DFT results

Within HSE06, K₃Ag(CN)₃ in P-1 is found to have a calculated min. direct gap of 3.19 eV.
Within HSE06, montroydite (HgO) is found to have a calculated min. direct gap of 2.88 eV.
Within r2SCAN, wolframite-type FeNbO₄ is found to have a calculated min. direct gap of 1.78 eV. As measured, FeNbO4 (P2/c) has an optical gap of 2.04 eV (monoclinic, powder, diffuse reflectance).
Within HSE06, HgTaNbO6 in Pc is found to have a calculated min. direct gap of 4.56 eV, a ρ of 8.14 g/cm³ and an energy above the convex hull of competing phases of 41 meV atom⁻¹.
Within HSE06, high-temperature BaSiO₃ is found to have a calculated min. direct gap of 6.50 eV.
Na₂ThS₃ in Immm was studied in HSEsol, where its calculated min. direct gap equals 3.45 eV, its ρ equals 4.45 g/cm³ and its energy above the convex hull of competing phases equals 16 meV atom⁻¹.
Within r2SCAN, BeCN₂ in Pbcm is found to have a calculated min. direct gap of 1.95 eV.
AgZn₂InS₄ in I-4 was studied in r²SCANh, where its calculated min. direct gap equals 2.09 eV, its ρ equals 4.58 g/cm³ and its energy above the convex hull of competing phases equals 13 meV atom⁻¹.
Within r²SCAN+D4, P₂S₁₈ in P-1 is found to have a calculated min. direct gap of 2.37 eV.
Within r²SCAN+U, Lu₂FeO₄ in I4₁/amd is found to have a calculated min. direct gap of 2.62 eV.
Within HSE06, B₁₄Se₅ in P1 is found to have a calculated min. direct gap of 1.04 eV.
ScSCl in P6₃mc was studied in PBE, where its calculated min. direct gap equals 3.11 eV.
Within r²SCAN+rVV10, RbPO₃ in P2₁/c is found to have a calculated min. direct gap of 6.11 eV.
Within HSE06, TiO₂ in I4/mmm is found to have a calculated min. direct gap of 3.87 eV. Experimentally, TiO2 (anatase, I41/amd) has a smallest direct gap of 3.5 eV.
Within PBE, K₂SO₄ in P6₃mc is found to have a calculated min. direct gap of 4.68 eV.
Within HSE06, KAlO2 in I-42d is found to have a calculated min. direct gap of 5.75 eV, a ρ of 2.81 g/cm³ and an energy above the convex hull of competing phases of -143 meV atom⁻¹.
Within HSE06, MgBe2Se3 in Cc is found to have a calculated min. direct gap of 4.40 eV.
MnFe₂SnS₆ in P-3m1 was studied in HSE06, where its calculated min. direct gap equals 0.97 eV.
Within HSE06, Tl₂HgO₂ in C2/m is found to have a calculated min. direct gap of 2.34 eV.
Within r2SCAN, YPS in P2₁/m is found to have a calculated min. direct gap of 0.44 eV.
KC₂N₃ in R3 was studied in r2SCAN, where its calculated min. direct gap equals 2.82 eV.
TlCuZrSe₃ in Cmcm was studied in HSE06, where its calculated min. direct gap equals 1.09 eV.
SiS₂ in P2₁/c was studied in HSE06+D3, where its calculated min. direct gap equals 4.13 eV, its ρ equals 2.33 g/cm³ and its energy above the convex hull of competing phases equals -471 meV atom⁻¹. As measured, SiS2 (orthorhombic, Ibam) has a density of 2.04 g/cm³.
SrCrO₄ in P6₂22 was studied in r²SCAN+U, where its calculated min. direct gap equals 2.98 eV.
Within HSE06, Li₃P in Fm-3m is found to have a calculated min. direct gap of 4.16 eV.
K₂LiScP₂ in Ibam was studied in HSEsol, where its calculated min. direct gap equals 1.99 eV, its ρ equals 2.14 g/cm³ and its energy above the convex hull of competing phases equals -30 meV atom⁻¹.
Li3Ni2O2F3 in I4/mmm was studied in B3LYP, where its calculated min. direct gap equals 4.52 eV and its ρ equals 4.26 g/cm³.
La₂GeCl₂ in P-3m1 was studied in r²SCAN+rVV10, where its calculated min. direct gap equals 0.79 eV.
IO₃ in P-1 was studied in HSE06, where its calculated min. direct gap equals 3.50 eV.
LuSbO₄ in C2/c was studied in HSE06, where its calculated min. direct gap equals 4.07 eV.
Cs₃Au₅Te₄ in C2/m was studied in r²SCAN+rVV10, where its calculated min. direct gap equals 2.25 eV.
La2InS4Cl in Pbam was studied in HSE06, where its calculated min. direct gap equals 2.21 eV.